Calculated properties

At the r2SCAN level, LaMg4Cu (space group P-62m, no. 189) shows an absorptive part of the interband relative permittivity at 0.5 eV of 77, an absorptive part of the interband relative permittivity at 0.75 eV of 57, an absorptive part of the interband relative permittivity at 1 eV of 38, an absorptive part of the interband relative permittivity at 1.25 eV of 31, an absorptive part of the interband relative permittivity at 1.5 eV of 27 and an absorptive part of the interband relative permittivity at 2 eV of 16.
At the r2SCAN level, MoFe4Rh (space group F-43m) shows an absorptive part of the interband relative permittivity at 0.5 eV of 89, an absorptive part of the interband relative permittivity at 0.75 eV of 65, an absorptive part of the interband relative permittivity at 1 eV of 54, an absorptive part of the interband relative permittivity at 1.25 eV of 43, an absorptive part of the interband relative permittivity at 1.5 eV of 39 and an absorptive part of the interband relative permittivity at 2 eV of 36.
At the r2SCAN level, La2Au3Al4Si (space group P-4m2, no. 115) shows an absorptive part of the interband relative permittivity at 0.5 eV of 68, an absorptive part of the interband relative permittivity at 0.75 eV of 44, an absorptive part of the interband relative permittivity at 1 eV of 32, an absorptive part of the interband relative permittivity at 1.25 eV of 18, an absorptive part of the interband relative permittivity at 1.5 eV of 16 and an absorptive part of the interband relative permittivity at 2 eV of 19.
According to r2SCAN, BaMgAg2 (space group Pmmn, no. 59) has an absorptive part of the interband relative permittivity at 3 eV of 4.4 and an absorptive part of the interband relative permittivity at 5 eV of 3.1.
At the r2SCAN level, NiPtCuIn (space group F-43m, no. 216) shows an absorptive part of the interband relative permittivity at 3 eV of 8.4 and an absorptive part of the interband relative permittivity at 5 eV of 5.6.
At the r2SCAN level, ScCr2Al4 (space group I4/mmm, no. 139) shows an absorptive part of the interband relative permittivity at 3 eV of 18 and an absorptive part of the interband relative permittivity at 5 eV of 11.
At the r2SCAN+rVV10 level, Ba2Sn2S5 (space group C2/m) shows an absorptive part of the interband relative permittivity at 0.5 eV of 0.00, an absorptive part of the interband relative permittivity at 0.75 eV of 0.47, an absorptive part of the interband relative permittivity at 1 eV of 6.6, an absorptive part of the interband relative permittivity at 1.25 eV of 9.3, an absorptive part of the interband relative permittivity at 1.5 eV of 16 and an absorptive part of the interband relative permittivity at 2 eV of 5.6.
At the r2SCAN level, Ti2RhGa (space group F-43m, no. 216) shows an absorptive part of the interband relative permittivity at 0.5 eV of 35, an absorptive part of the interband relative permittivity at 0.75 eV of 6.8, an absorptive part of the interband relative permittivity at 1 eV of 1.9, an absorptive part of the interband relative permittivity at 1.25 eV of 8.2, an absorptive part of the interband relative permittivity at 1.5 eV of 30 and an absorptive part of the interband relative permittivity at 2 eV of 30.
According to r2SCAN, La2PtCu (space group P2_1/m, no. 11) has an absorptive part of the interband relative permittivity at 3 eV of 10 and an absorptive part of the interband relative permittivity at 5 eV of 7.2.
According to r2SCAN+rVV10, Ba2Pt3AuBi4 (space group P-4m2, no. 115) has an absorptive part of the interband relative permittivity at 3 eV of 9.8 and an absorptive part of the interband relative permittivity at 5 eV of 8.6.
According to r2SCAN, SrScMgPt2 (space group I-4m2) has an absorptive part of the interband relative permittivity at 3 eV of 11 and an absorptive part of the interband relative permittivity at 5 eV of 7.5.
According to r2SCAN, Zr3Cu3Al2 (space group P-62m, no. 189) has an absorptive part of the interband relative permittivity at 0.5 eV of 56, an absorptive part of the interband relative permittivity at 0.75 eV of 45, an absorptive part of the interband relative permittivity at 1 eV of 35, an absorptive part of the interband relative permittivity at 1.25 eV of 25, an absorptive part of the interband relative permittivity at 1.5 eV of 21 and an absorptive part of the interband relative permittivity at 2 eV of 21.
At the r2SCAN level, Y6P5Te (space group C2/m, no. 12) shows an absorptive part of the interband relative permittivity at 3 eV of 9.1 and an absorptive part of the interband relative permittivity at 5 eV of 8.8.
According to r2SCAN, Ca4RhCu3 (space group Pmm2, no. 25) has an absorptive part of the interband relative permittivity at 3 eV of 7.0 and an absorptive part of the interband relative permittivity at 5 eV of 3.1.
At the r2SCAN+rVV10 level, La5Al4Br4 (space group I4/mcm, no. 140) shows an absorptive part of the interband relative permittivity at 3 eV of 7.6 and an absorptive part of the interband relative permittivity at 5 eV of 5.0.
According to r2SCAN, Ru3Pt2 (space group C2/m, no. 12) has an absorptive part of the interband relative permittivity at 0.5 eV of 216, an absorptive part of the interband relative permittivity at 0.75 eV of 115, an absorptive part of the interband relative permittivity at 1 eV of 75, an absorptive part of the interband relative permittivity at 1.25 eV of 65, an absorptive part of the interband relative permittivity at 1.5 eV of 64 and an absorptive part of the interband relative permittivity at 2 eV of 42.
At the r2SCAN level, AmN (space group Fm-3m, no. 225) shows an absorptive part of the interband relative permittivity at 3 eV of 6.1 and an absorptive part of the interband relative permittivity at 5 eV of 3.3.
At the r2SCAN level, Ag3Au4Al (space group P4/mmm, no. 123) shows an absorptive part of the interband relative permittivity at 3 eV of 5.1 and an absorptive part of the interband relative permittivity at 5 eV of 4.1.
At the r2SCAN level, Ca3Pt8Ag (space group R3m, no. 160) shows an absorptive part of the interband relative permittivity at 0.5 eV of 80, an absorptive part of the interband relative permittivity at 0.75 eV of 52, an absorptive part of the interband relative permittivity at 1 eV of 26, an absorptive part of the interband relative permittivity at 1.25 eV of 37, an absorptive part of the interband relative permittivity at 1.5 eV of 29 and an absorptive part of the interband relative permittivity at 2 eV of 17.
At the r2SCAN level, HfTi3N2 (space group C2/m) shows an absorptive part of the interband relative permittivity at 3 eV of 13 and an absorptive part of the interband relative permittivity at 5 eV of 7.7.
According to r2SCAN, CaSc2Cu3 (space group P4/mmm, no. 123) has an absorptive part of the interband relative permittivity at 3 eV of 7.5 and an absorptive part of the interband relative permittivity at 5 eV of 6.5.
At the r2SCAN level, HfRuGa (space group P-62m, no. 189) shows an absorptive part of the interband relative permittivity at 0.5 eV of 10, an absorptive part of the interband relative permittivity at 0.75 eV of 8.1, an absorptive part of the interband relative permittivity at 1 eV of 19, an absorptive part of the interband relative permittivity at 1.25 eV of 32, an absorptive part of the interband relative permittivity at 1.5 eV of 25 and an absorptive part of the interband relative permittivity at 2 eV of 24.
At the r2SCAN level, Hf4AlSi4 (space group C2/m) shows an absorptive part of the interband relative permittivity at 0.5 eV of 55, an absorptive part of the interband relative permittivity at 0.75 eV of 43, an absorptive part of the interband relative permittivity at 1 eV of 34, an absorptive part of the interband relative permittivity at 1.25 eV of 32, an absorptive part of the interband relative permittivity at 1.5 eV of 27 and an absorptive part of the interband relative permittivity at 2 eV of 20.
At the r2SCAN level, Th2In (space group I4/mcm) shows an absorptive part of the interband relative permittivity at 3 eV of 8.9 and an absorptive part of the interband relative permittivity at 5 eV of 5.2.
According to r2SCAN, ScNbFe2 (space group P4/mmm, no. 123) has an absorptive part of the interband relative permittivity at 0.5 eV of 35, an absorptive part of the interband relative permittivity at 0.75 eV of 36, an absorptive part of the interband relative permittivity at 1 eV of 41, an absorptive part of the interband relative permittivity at 1.25 eV of 41, an absorptive part of the interband relative permittivity at 1.5 eV of 39 and an absorptive part of the interband relative permittivity at 2 eV of 24.
At the r2SCAN level, Ni2Ge (space group Pnma, no. 62) shows an absorptive part of the interband relative permittivity at 3 eV of 9.9 and an absorptive part of the interband relative permittivity at 5 eV of 12.
At the r2SCAN level, YIn2Ga (space group P4/mmm, no. 123) shows an absorptive part of the interband relative permittivity at 3 eV of 11 and an absorptive part of the interband relative permittivity at 5 eV of 7.1.
According to r2SCAN, ZrIrPdZn (space group F-43m) has an absorptive part of the interband relative permittivity at 0.5 eV of 41, an absorptive part of the interband relative permittivity at 0.75 eV of 55, an absorptive part of the interband relative permittivity at 1 eV of 42, an absorptive part of the interband relative permittivity at 1.25 eV of 22, an absorptive part of the interband relative permittivity at 1.5 eV of 14 and an absorptive part of the interband relative permittivity at 2 eV of 12.
According to r2SCAN, Y2Au4Zn3Al (space group P-4m2, no. 115) has an absorptive part of the interband relative permittivity at 3 eV of 7.7 and an absorptive part of the interband relative permittivity at 5 eV of 6.9.
At the r2SCAN level, ordered CaMgGe0.5Si0.5 (space group P-6m2, no. 187) shows an absorptive part of the interband relative permittivity at 3 eV of 12 and an absorptive part of the interband relative permittivity at 5 eV of 6.7.
According to r2SCAN, BaRh2In2 (space group C2/m, no. 12) has an absorptive part of the interband relative permittivity at 0.5 eV of 64, an absorptive part of the interband relative permittivity at 0.75 eV of 52, an absorptive part of the interband relative permittivity at 1 eV of 41, an absorptive part of the interband relative permittivity at 1.25 eV of 31, an absorptive part of the interband relative permittivity at 1.5 eV of 24 and an absorptive part of the interband relative permittivity at 2 eV of 18.
According to r2SCAN, Nb5Ge3C (space group P6_3/mcm, no. 193) has an absorptive part of the interband relative permittivity at 0.5 eV of 78, an absorptive part of the interband relative permittivity at 0.75 eV of 55, an absorptive part of the interband relative permittivity at 1 eV of 43, an absorptive part of the interband relative permittivity at 1.25 eV of 35, an absorptive part of the interband relative permittivity at 1.5 eV of 29 and an absorptive part of the interband relative permittivity at 2 eV of 23.